According to r²SCAN+SOC, Mo substituting for Zr (14-fold site) in Zr4In2N (I41/amd) (1 in 16) has a DOS within ~0.4 eV of EF of 0.577 states/eV per atom.
At the DFT-PBEsol level, Mg4Ga3InZn8 (P-1, no. 2) shows a DOS within ~0.4 eV of EF of 0.332 states/eV per atom and a mixing enthalpy with respect to C2/m Zn2GaMg and C2/m Zn2InMg of 5.757 meV per atom.
At the r²SCAN+SOC level, La substituting for Y in Y2Pt3Cu (P63/mmc) (1 in 12) shows a DOS within ~0.4 eV of EF of 0.424 states/eV per atom.
According to DFT-PBEsol, Ga on the Zn site (6-fold site) in Zn2Ta (P6_3/mmc, no. 194) (Ga doping level: 4.17%) (remark: doubtful: the average over energy may be far from the value at the Fermi level itself, and can even change the other way) has a DOS within ~0.4 eV of EF of 0.512 states/eV per atom.
According to HSE06+D3(BJ), a neutral S monovacancy (site 2 of 4) in MoW2NbS8 (Imm2, no. 44) (periodic cell with 24 atoms) has a DOS within ~0.4 eV of EF of 0.114 states/eV per atom.
At the DFT-PBEsol level, Co on the Ru site in Al3CuRu (I4mm, no. 107) (1/5 substitution) shows a DOS within ~0.4 eV of EF of 0.321 states/eV per atom, a spin polarization P close to the Fermi level of 5.64 %, a net spin magnetic moment per cell of 1.425 Bohr magnetons and a largest local magnetic moment (spin contribution) of 0.864 Bohr magnetons.
At the DFT-PBEsol level, a neutral Nb vacancy (site 1 of 5) in TiNb14Al (P4/mmm) (32-atom cell) shows a DOS within ~0.4 eV of EF of 1.187 states/eV per atom.
At the DFT-r2SCAN level, Al6CuCo5 (Cmmm, no. 65) shows a DOS within ~0.4 eV of EF of 0.376 states/eV per atom, a spin polarization P close to the Fermi level of 29.92 % and a largest local magnetic moment (spin contribution) of 0.785 Bohr magnetons.
According to HISS, Ga2LaSr (P-1, no. 2) has a DOS within ~0.4 eV of EF of 0.519 states/eV per atom.
According to DFT-HSE06, Zn on the Pd site (12-fold site) in InPd5Ge (P4/mmm, no. 123) (1/20 substitution) has a DOS within ~0.4 eV of EF of 0.174 states/eV per atom.
At the r²SCAN+D3(BJ) level, a neutral Pt vacancy (next to 2 S, 3 Se and 1 Te) in Pt5S2Se6Te2 (Cm) (30-atom cell) shows a DOS within ~0.4 eV of EF of 0.297 states/eV per atom.
At the N12 level, Pt on the Rh site in RhNb (P4/mmm, no. 123) (1/16 substitution) shows a DOS within ~0.4 eV of EF of 0.892 states/eV per atom.
At the r²SCAN+SOC level, SnAg5 (R32, no. 155) shows a DOS within ~0.4 eV of EF of 0.273 states/eV per atom.
At the DFT-HSE06 level, NiPt3Zr2Si4 (P-4m2, no. 115) shows a DOS within ~0.4 eV of EF of 0.240 states/eV per atom.
At the DFT-r2SCAN level, Ti substituting for Sc (next to 3 C) in Sc8C3O (R-3m) (1 in 16) shows a DOS within ~0.4 eV of EF of 0.606 states/eV per atom.
At the GAM level, Pd on the Au site (site 2 of 5) in Au9Ti (C2/m, no. 12) (1/27 substitution) shows a DOS within ~0.4 eV of EF of 0.485 states/eV per atom.
At the r²SCAN+rVV10 level, Fe on the Mn site in MnW2Ti (F-43m, no. 216) (1/8 substitution) shows a DOS within ~0.4 eV of EF of 0.626 states/eV per atom.
According to r²SCAN-L, Nb on the Ti site (15-fold site) in Pt2Ti3Si3 (Cmcm, no. 63) (1/18 substitution) has a DOS within ~0.4 eV of EF of 0.574 states/eV per atom.
At the DFT-r2SCAN level, Sn2Si6C5Ge3 (Pm, no. 6) shows a DOS within ~0.4 eV of EF of 0.152 states/eV per atom.
According to DFT-HSE06, Mg on the Nb site in Nb3Te4 (P6_3/m, no. 176) (1/18 substitution) has a DOS within ~0.4 eV of EF of 0.215 states/eV per atom.
According to DFT-HSE06, Ru on the Ga site in Ga4Mn (R-3m, no. 166) (1/24 substitution) has a DOS within ~0.4 eV of EF of 0.247 states/eV per atom, a spin polarization P close to the Fermi level of 6.75 %, a net spin magnetic moment per cell of 0.499 Bohr magnetons and a largest local magnetic moment (spin contribution) of 2.747 Bohr magnetons.
At the DFT-PBEsol level, a neutral In-on-Mg antisite defect (next to 12 Mg) in InMg7 (C2/m, no. 12) (periodic cell with 32 atoms) shows a DOS within ~0.4 eV of EF of 0.418 states/eV per atom.
At the r²SCAN-L level, Fe6GaAl (P4/mmm) shows a DOS within ~0.4 eV of EF of 0.520 states/eV per atom, a spin polarization P close to the Fermi level of -40.05 % and a largest local magnetic moment (spin contribution) of 2.440 Bohr magnetons.
At the mTASK level, A15 IrCr3 shows a DOS within ~0.4 eV of EF of 1.250 states/eV per atom.
According to DFT-r2SCAN, Cu on the Ru site (next to 6 Ru and 8 V) in ZnRu3V2 (P4/mmm, no. 123) (1/12 substitution) has a DOS within ~0.4 eV of EF of 0.483 states/eV per atom.
According to DFT-r2SCAN, BiIn2Sb (P4mm, no. 99) (remark: doubtful: it relaxed to a cell whose proportions differ from the given one's by over 8%) has a DOS within ~0.4 eV of EF of 0.318 states/eV per atom and a mixing enthalpy with respect to P4/nmm InBi and P4/nmm InSb of 0.605 meV per atom.
According to OFR2, AlAgCu3Ti (Amm2, no. 38) has a DOS within ~0.4 eV of EF of 0.341 states/eV per atom.
According to DFT-r2SCAN, Fe substituting for Pd in LaCoPdP2 (Cmme) (1 in 6) has a DOS within ~0.4 eV of EF of 0.418 states/eV per atom, a spin polarization P close to the Fermi level of -6.32 %, a net spin magnetic moment per cell of 2.93 Bohr magnetons and a largest local magnetic moment (spin contribution) of 2.799 Bohr magnetons.
According to optB86b-vdW, Ru on the In site in L12 InNi3 (Ru doping level: 25%) has a DOS within ~0.4 eV of EF of 1.175 states/eV per atom, a spin polarization P close to the Fermi level of -8.42 %, a net spin magnetic moment per cell of 2.64 Bohr magnetons and a largest local magnetic moment (spin contribution) of 0.746 Bohr magnetons.
At the DFT-r2SCAN level, Ga2RuV5 (P-4m2, no. 115) shows a DOS within ~0.4 eV of EF of 0.962 states/eV per atom.
At the DFT-r2SCAN level, a neutral Mn monovacancy in Rh6MnNb (P4/mmm, no. 123) (periodic cell with 32 atoms) shows a DOS within ~0.4 eV of EF of 0.917 states/eV per atom, a spin polarization P close to the Fermi level of 7.96 %, a net spin magnetic moment per cell of 11.83 Bohr magnetons and a largest local magnetic moment (spin contribution) of 3.980 Bohr magnetons.
According to DFT-HSE06, Ni substituting for Ir in YIrAl4Si2 (P4/mmm) (1 in 4) has a DOS within ~0.4 eV of EF of 0.236 states/eV per atom.